Computed values

Formula  Space group  System  Functional  Result
A15 IrV3  -  -  r2SCAN+D3(BJ)  DOS near EF (about ±0.2 eV) 0.511 states/eV per atom
Fe2MnNi3  P2/m, #10  -  DFT-PBEsol  DOS near EF (about ±0.2 eV) 1.007 states/eV per atom; spin polarization ratio near the Fermi energy 23.72 %; Hill-averaged shear modulus GH 101.7 GPa; E_Hill 255.7 GPa; largest single-site spin moment (m_max) 2.485 Bohr magnetons; ν_VRH 0.257
CdNi4Sc  F-43m, #216  +1% uniaxial strain along [001]  DFT-HSE06  DOS near EF (about ±0.2 eV) 0.446 states/eV per atom; elastic strain energy 0.519 meV atom⁻¹; tension-positive uniaxial stress 1.270 GPa
AlBa2Zn3  Cm, #8  -  DFT-PBEsol  DOS near EF (about ±0.2 eV) 0.704 states/eV per atom; polarization-averaged intraband plasma energy 3.288 eV; ρ × λ (directional average) 19.68 10⁻¹⁶ Ω m²
Pt3V2Zn  P4/mmm, #123  +1.5% uniaxial strain along [001]  r2SCAN+SOC  DOS near EF (about ±0.2 eV) 0.566 states/eV per atom; elastic strain energy 2.494 meV atom⁻¹; tension-positive uniaxial stress 3.761 GPa
AlGeSc  P-62m, #189  -  DFT-PBEsol  DOS near EF (about ±0.2 eV) 0.416 states/eV per atom; Hill-averaged shear modulus GH 52.93 GPa; E_Hill 133.2 GPa; C11 164.7 GPa; C12 66.47 GPa; C13 58.20 GPa
Ag2Ge2Sr  I4/mmm, #139  on the lattice of SrNi2Ge2  DFT-r2SCAN  DOS near EF (about ±0.2 eV) 0.236 states/eV per atom; polarization-averaged intraband plasma energy 5.745 eV; ab-plane unscreened plasma frequency 5.442 eV; intraband plasma frequency ωp (E ∥ c) 6.307 eV; ρ × λ (directional average) 14.76 10⁻¹⁶ Ω m²; basal-plane resistivity scaling figure of merit (ρ0λ) 16.48 10⁻¹⁶ Ω m²
Ba2Cu2In  Immm, #71  -  rev-vdW-DF2  DOS near EF (about ±0.2 eV) 0.681 states/eV per atom
ordered Sc2P0.5As0.5Bi  P2/m, #10  at 1 GPa  DFT-HSE06  DOS near EF (about ±0.2 eV) 0.152 states/eV per atom
Lu4SnN2S  P-6m2  on the lattice of Sc4SnN2S  vdW-DF2  DOS near EF (about ±0.2 eV) 0.267 states/eV per atom
SSb2  P4/nmm, #129  -  optB88-vdW  DOS near EF (about ±0.2 eV) 0.560 states/eV per atom
Pt3Rh  Pm-3m, #221  -  DFT-HSE06  DOS near EF (about ±0.2 eV) 1.308 states/eV per atom; mean Fermi speed 3.881 10⁵ m/s